| Formula | Space group | System | Theory | Result |
|---|---|---|---|---|
| AuInGeS3 | Cmcm | - | r2SCAN | mean Bader charge (Au) 0.07 e; mean Bader charge (In) 1.44 e; mean Bader charge (Ge) 0.91 e; mean Bader charge (S) -0.81 e |
| Tb-Pd-Sn compound Tb2Pd2Sn | P4/mbm | - | r2SCAN | mean interband ε2 from 800 to 2500 nm 35 |
| Sr6Sn2NF | Fm-3m | 119Sn Mössbauer spectrum | r2SCAN+rVV10 | isomer shift against CaSnO3 or SnO2 (Sn) 1.72 mm/s; quadrupole splitting (Sn) 0.00 mm/s |
| barium indium selenide (BaIn2Se4) | Fddd | - | r2SCAN+rVV10 | formation energy -1.3 eV/atom |
| LaPd4Sb2 | P42/mnm | - | r2SCAN | electrons per atom (filled shells, La 5d) 2.2; band centre from the Fermi level (filled shells, La 5d) -2.67 eV; electrons per atom (filled shells, La 4f) 0.2; band centre from the Fermi level (filled shells, La 4f) -1.84 eV; electrons per atom (filled shells, Pd 4d) 9.4; band centre from the Fermi level (filled shells, Pd 4d) -2.95 eV |
| Co-Ni-Al compound Co2NiAl4 | R-3m | - | r2SCAN | interband ε2 (3 eV) 7.1; interband ε2 (5 eV) 9.8 |
| lutetium ruthenium silicide (Lu2Ru3Si5) | P4/mnc | - | r2SCAN | mean Bader basin volume (Lu) 14.0 Å³; mean Bader basin volume (Ru) 18.0 Å³; mean Bader basin volume (Si) 14.7 Å³ |
| palladium indium germanide (Pd6InGe) | P4/mmm | - | r2SCAN | mean Bader charge (Pd) -0.23 e; mean Bader charge (In) 0.85 e; mean Bader charge (Ge) 0.50 e |